Compound & Symmetry & System & Method & Result \\
\hline
In$_{2}$Sb$_{2}$Se$_{3}$Te$_{3}$ & Cm & using the Bi$_{2}$Sb$_{2}$Se$_{3}$Te$_{3}$ cell parameters & DFT (r2SCAN) & computed minimum direct band gap 0.378 eV \\
rhombohedral lanthanum oxide fluoride & - & - & DFT-PBEsol & lowest zone-centre optic mode frequency (negative when imaginary) 101.9 cm⁻¹; orientationally averaged electronic relative permittivity ε$_{r}$,∞ 3.666; n$_{avg}$ (long-wavelength limit, mean over directions) 1.915; birefringence (n$_{e}$ − n$_{o}$) -0.082 \\
monoclinic AlGaIn2O6 & Cm, no. 8 & - & DFT (LDA) & shortest O–neighbor distance in the first coordination shell 1.808 Å; distance from O to its farthest first-shell neighbor 2.169 Å \\
NiW & P4/mmm & - & PET-OMat-S (machine-learned potential) & C$_{44}$ 147.9 GPa; polycrystalline Poisson's ratio ν (Hill average) 0.335; polycrystalline longitudinal sound velocity 4.898 km/s; polycrystalline shear wave velocity 2.438 km/s; θ$_{D}$ from the mean sound velocity 343.2 K \\
CuNi$_{6}$Co & P4/mmm & -0.8% strain applied along the [001] axis & MACE-MPA-0 (machine-learned potential) & average volume per atom 11.0 Å3/atom \\
Ta3W2Ru5 & P4/mmm & - & MACE-MPA-0 (machine-learned potential) & G$_{VRH}$ 77.91 GPa; VRH-averaged elastic modulus E 210.7 GPa; C$_{11}$ 414.0 GPa; C$_{12}$ 141.8 GPa; C$_{13}$ 184.8 GPa; C$_{33}$ 300.0 GPa \\
Ag$_{2}$YTm & Fm$\bar{3}$m & under biaxial strain of +0.75% in the (111) plane & PW91 & D(E) averaged from about 0.2 eV below to about 0.2 eV above E$_{F}$ 3.527 states/eV per atom; mean carrier speed at the Fermi energy 1.067 10⁵ m/s; spin polarisation in the vicinity of the Fermi level -81.32 %; largest on-site spin moment 1.277 Bohr magnetons \\
MoMnN$_{2}$ & P$\bar{6}$m2 & pressure: 6 GPa & SevenNet-l3i5 (machine-learned potential) & average volume per atom 9.3 Å3/atom \\